r2SCAN predicts that Hf6MoFe5 (space group Cmmm) has a ρλ along the worst axis of 19.6 ×10⁻¹⁶ Ω m² and a current spin polarisation P of -2 %.
r²SCAN+rVV10 predicts that triclinic YVSe4 (space group P-1) has an effective mass of electrons in the layer plane of 1.5 m₀, an electron density-of-states effective mass of 3.8 m₀, a Nc at 300 K of 1.9e+20 cm^-3, an energy separation between the two lowest conduction bands of 0.25 eV, an effective mass (holes) of 1.7 m₀ and an in-plane hole mass of 1.6 m₀.
r²SCAN + spin-orbit coupling gives tetragonal K2CaCdSb2 (space group P-4m2) a hole-band spin splitting of 0.00 meV, a conduction-electron spin splitting of 0.00 meV and a spin-splitting parameter α of the conduction band of 0.22 eV Å.
r2SCAN gives hexagonal Mg4Rh2GaAl (space group P-6m2) a real part of the dielectric constant at a wavelength of 633 nm of -0.86 and an imaginary part of the relative permittivity at 633 nm of 12.
HSE06 predicts that SrTeO3·H2O (space group P21/c) has a computed Eg^dir of 5.21 eV, a computed band gap with SOC of 5.18 eV and a computed minimum direct band gap with spin-orbit coupling of 5.18 eV.
r²SCAN+rVV10 predicts that monoclinic K2Ca2US6 (space group C2/m) has an electron density-of-states effective mass of 33 m₀, a Nc at 300 K of 4.7e+21 cm^-3, an energy separation between the two lowest conduction bands of 0.30 eV, an effective mass (holes) of 2.7 m₀, a valence band DOS mass of 3.4 m₀ and a hole effective density of states (Nv) at 300 K of 1.6e+20 cm^-3.
r2SCAN predicts that rhombohedral Cu2CrTi3S8 (space group R-3m) has a volume scaling exponent of the magnetic moment of 2.87 and a bulk modulus of elasticity of 97.2 GPa.
r2SCAN gives Rb2NpTa3O12 (space group R-3m) a band gap Eg neglecting spin-orbit coupling (r2SCAN) of 0.94 eV.
r²SCAN+U predicts that trigonal CsFePdF6 (space group P312) has a Vzz(Cs) of -9.63 ×10²¹ V/m², a cesium electric field gradient (EFG) asymmetry parameter of 0.00, a Cs quadrupolar coupling constant CQ (absolute value) of 0.799 MHz, a highest-frequency Cs NQR line of 0.171 MHz, a Vzz(Fe) of 1.10 ×10²¹ V/m² and an iron electric field gradient (EFG) asymmetry parameter of 0.00.
r²SCAN+rVV10 predicts that trigonal Sr2LaTe3 (space group P-3m1) has a light transmittance τv of a 10 nm layer of 91 %, a width of the hyperbolic frequency range of 0.38 eV and an avg. Im ε_inter for λ from 800 to 2500 nm of 4.6.
r2SCAN predicts that tetragonal V5CrGa2 (space group P-4m2) has a formation energy from the elements of -0.2 eV per atom.
r2SCAN predicts that orthorhombic NiIrCu14 (space group Amm2) has a computed band gap of 0.0 eV.
r2SCAN predicts that tetragonal Ca2InGa3Al4 (space group P-4m2) has an interband part of Im ε(ω) at a photon energy of 0.5 eV of 35, an interband part of Im ε(ω) at a photon energy of 0.75 eV of 23, an interband part of Im ε(ω) at a photon energy of 1 eV of 20, an interband part of Im ε(ω) at a photon energy of 1.25 eV of 20, an interband part of Im ε(ω) at a photon energy of 1.5 eV of 22 and an interband part of Im ε(ω) at a photon energy of 2 eV of 32.
r2SCAN predicts that hexagonal Zr6CrSb2 (space group P-62m) has a D(EF) of 0.73 per eV per atom.
HSE06 gives trigonal ZnNiCoF6 (space group P-31c) a computed band gap of 4.9 eV.
r²SCAN+rVV10 predicts that orthorhombic RbCdAuSe2 (space group Cmme) has an average Rb Bader charge of 0.83 e, an average Cd Bader charge of 0.78 e, an average Au Bader charge of -0.11 e and an average Se Bader charge of -0.75 e.
r2SCAN gives tetragonal Cr2MnFeAl2 (space group P4mm) a Drude plasma energy ħΩ_p of 2.20 eV, a Fermi velocity vF (rms) of 2.40 ×10⁵ m/s, a ρ·λ of 27.4 ×10⁻¹⁶ Ω m², a plasma frequency along the direction where it is lowest of 1.17 eV, a max. plasma freq. of 2.56 eV and a ρλ along the most favorable axis of 20.1 ×10⁻¹⁶ Ω m².
r2SCAN gives rhombohedral Hf2MoFe3 (space group R-3m) a volume per atom of 15 Å^3/atom.
r2SCAN gives IrAg2Zn8 (space group Immm) a D(EF) of 0.25 per eV per atom.
r2SCAN predicts that orthorhombic V12NiGe3 (space group Pmmm) has a Vzz(Ni) of 0.29 ×10²¹ V/m², a nickel electric field gradient (EFG) asymmetry parameter of 0.83, a Ni quadrupolar coupling constant CQ (absolute value) of 1.15 MHz and a highest-frequency Ni NQR line of 0.636 MHz.
r2SCAN predicts that trigonal ScTa2O6 (space group P321) has a magnitude of ms(Ta) with SOC of 0.17 Bohr magnetons and a total spin magnetization with SOC of 0.88 μB per formula unit.
r2SCAN predicts that Zr2Ti4Zn3C3 (space group C2/c) has a shortest Ti–C distance of 2.09 Å, a shortest Zr–C distance of 2.31 Å and a closest Zn–Zn contact distance of 2.70 Å.
r2SCAN predicts that CaSc2Au4In (space group R-3m) has a Sc quadrupolar coupling constant CQ (absolute value) of 13.4 MHz, a highest-frequency Sc NQR line of 2.88 MHz, a Vzz(In) of 0.67 ×10²¹ V/m², an indium electric field gradient (EFG) asymmetry parameter of 0.00, an In quadrupolar coupling constant CQ (absolute value) of 12.6 MHz and a highest-frequency In NQR line of 2.09 MHz.
r²SCAN+rVV10 gives triclinic Tl2GeOS2 (space group P-1) an average Tl Bader charge of 0.64 e, an average Ge Bader charge of 1.83 e, an average O Bader charge of -1.28 e and an average S Bader charge of -0.92 e.